First-principles data

Cr3Sb(PO4)4 [Pm] by r2SCAN+U → net magnetization 0.38 μB per atom
PdV3S6 [P-1] by r²SCAN → 4d-projected electron count per Pd site in the occupied bands 8.8, occupied Pd 4d band centre relative to EF -3.55 eV, 3d-projected electron count per V site in the occupied bands 3.7, occupied V 3d band centre relative to EF -2.40 eV, 3p-projected electron count per S site in the occupied bands 4.6, occupied S 3p band centre relative to EF -3.74 eV
IrPSe [Pca21] by r²SCAN → rigidity modulus 122 GPa, modulus of elasticity 299 GPa, negative ratio of transverse to axial strain 0.23, mass density 10.1 g/cm^3, K 182 GPa, universal anisotropy index A^U 0.28 [experimental value: IrPSe (pyrite type, P213): density = 10.3 g/cm³ (298 K, ordered, X-ray density)]
BaMgZnO3 [Cmcm] by r²SCAN → principal EFG component Vzz at the Ba site 15.9 ×10²¹ V/m², ηQ(Ba) 0.02, magnitude of CQ(Ba) 90.5 MHz, highest nuclear quadrupole resonance frequency of barium 45.2 MHz, principal EFG component Vzz at the Mg site 1.17 ×10²¹ V/m², ηQ(Mg) 0.11
AsTeSe4 [C2/m] by r2SCAN+rVV10 → bulk resistivity times mean free path along the axis where the product is largest 27.1 ×10⁻¹⁶ Ω m²
La2Pt2SbP [P3m1] by r²SCAN → La 5d projected DOS at the Fermi level (states/eV per La atom) 0.60, La 4f projected DOS at the Fermi level (states/eV per La atom) 0.052, Pt 5d projected DOS at the Fermi level (states/eV per Pt atom) 0.093, Sb 5s projected DOS at the Fermi level (states/eV per Sb atom) 0.010, Sb 5p projected DOS at the Fermi level (states/eV per Sb atom) 0.15, P 3p projected DOS at the Fermi level (states/eV per P atom) 0.091
Ti3PtZn2 [P4mm] by r²SCAN → average Bader volume per Ti atom 12.7 Å^3, average Bader volume per Pt atom 21.5 Å^3, average Bader volume per Zn atom 16.9 Å^3
Sr2MgSn2 [C2/m] by r²SCAN → L* value 77, a* -3, b* (CIELAB color) 0.00, CIELAB chroma C* 3
ScPt5Al [P4/mmm] by r²SCAN → mean Bader effective charge QB of Sc 1.72 e, mean Bader effective charge QB of Pt -0.79 e, mean Bader effective charge QB of Al 2.23 e
YCoRuSi2 [I-4m2] by r²SCAN → Fermi-level density of states 0.37 per eV per atom
BaMg2Zn2Ge2 [R-3m] by r²SCAN → distance between the nearest magnesium and zinc atoms 2.68 Å, distance between the nearest zinc and germanium atoms 2.70 Å, distance between the nearest barium and germanium atoms 3.42 Å
TlCu6O8I [Fm-3m] by r²SCAN → plasma energy ħω_p 1.65 eV, Fermi velocity vF (rms) 2.16 ×10⁵ m/s, product of electrical resistivity ρ and carrier mean free path λ 42.7 ×10⁻¹⁶ Ω m², current spin polarisation P 91 %
MnAsO4 [Pnma] by r2SCAN+U → hole effective mass along [010] 0.54 m₀, a-axis hole mass mh,a 9.3 m₀
AuCrS2 [R-3m] by r²SCAN → rigidity modulus 32.4 GPa, modulus of elasticity 86.5 GPa, negative ratio of transverse to axial strain 0.34, mass density 6.74 g/cm^3, K 75.9 GPa, universal anisotropy index A^U 2.8
Hg3O2Cl2 [P21/c] by r²SCAN → electron effective mass in a direction tilted 7 degrees from the a axis 0.21 m₀, electron effective mass along b 0.29 m₀, effective electron mass at 7° to the ab-plane normal 0.38 m₀
pentavanadium octasulfide (V5S8) [P-1] by r²SCAN → second-order elastic constant C24 2.1 GPa, second-order elastic constant C25 -3.8 GPa, second-order elastic constant C26 -8.4 GPa, second-order elastic constant C34 7.4 GPa, second-order elastic constant C35 -0.8 GPa, second-order elastic constant C36 0.3 GPa
Sr2Ag [C2/m] by r²SCAN → V/N 40.6 Å³ per atom
YScW2C3 [Cm] by r²SCAN → calculated band-gap energy (incl. SOC) 0.00 eV
KGaCl4 [Pnna] by r2SCAN+rVV10 → me* 0.59 m₀
CaBe2P2 [P-3m1] by r²SCAN → principal EFG component Vzz at the Ca site -0.95 ×10²¹ V/m², ηQ(Ca) 0.00, magnitude of CQ(Ca) 0.935 MHz, highest nuclear quadrupole resonance frequency of calcium 0.200 MHz, principal EFG component Vzz at the Be site 0.046 ×10²¹ V/m², ηQ(Be) 0.00
La2Ir2In3 [C2/m] by r²SCAN → Fermi-level density of states 0.55 per eV per atom
RbTlCoBr4 [P21/m] by r2SCAN+U+rVV10 → Curie–Weiss θ -7.8 K
Ca2YNi4Ga2 [C2/m] by r²SCAN → principal EFG component Vzz at the Ca site -2.27 ×10²¹ V/m², ηQ(Ca) 0.71, magnitude of CQ(Ca) 2.24 MHz, highest nuclear quadrupole resonance frequency of calcium 0.455 MHz, principal EFG component Vzz at the Y site -9.66 ×10²¹ V/m², ηQ(Y) 0.38
PbPaNS2 [P4/nmm] by HSE06 → calculated smallest direct gap 1.28 eV, calculated band-gap energy (incl. SOC) 1.17 eV, calculated SOC-corrected minimum direct gap 1.17 eV
MgGa6Sn2 [C2/m] by r²SCAN → energy width ΔE of the hyperbolic window 0.00 eV, mean interband ε″ (800–2500 nm) 104
barium tetraphosphate (Ba3P4O13) [P1] by r²SCAN → density-of-states mass of conduction electrons 0.51 m₀, effective density of states for electrons at room temperature 9.2e+18 per cm³, gap to the next-higher conduction band 0.84 eV, effective mass of a hole (m*h) 20 m₀, hole DOS effective mass 19 m₀, valence-band effective DOS at room temperature 2.1e+21 per cm³
Cs2PtH6 [Fm-3m] by r²SCAN → distance between the nearest platinum and hydrogen atoms 1.64 Å, distance between the nearest cesium and hydrogen atoms 3.23 Å
RbBa2P5O15 [Pc] by r²SCAN → energy above the convex hull 5 meV atom⁻¹, cohesive energy 5.47 eV per atom, mass density 3.60 g/cm^3
AlSnS2 [C2/c] by r2SCAN+rVV10 → 3p-projected electron count per Al site in the occupied bands 1.6, 5s-projected electron count per Sn site in the occupied bands 1.7, barycentre of the filled part of the Sn 5s band referenced to the valence band edge Ev -6.55 eV, 5p-projected electron count per Sn site in the occupied bands 2.0, barycentre of the filled part of the Sn 5p band referenced to the valence band edge Ev -3.26 eV, 3p-projected electron count per S site in the occupied bands 4.7
Ti2PdAl [P4/mmm] by r²SCAN → magnitude of CQ(Pd) 107 MHz, highest nuclear quadrupole resonance frequency of palladium 32.1 MHz, principal EFG component Vzz at the Al site -1.80 ×10²¹ V/m², ηQ(Al) 0.00, magnitude of CQ(Al) 6.38 MHz, highest nuclear quadrupole resonance frequency of aluminum 1.91 MHz
NbVIr6 [P-6m2] by r²SCAN → bulk resistivity times mean free path along the axis where the product is largest 15.2 ×10⁻¹⁶ Ω m²
Sc14ZrAl [Amm2] by r²SCAN → net magnetization 0.09 μB per atom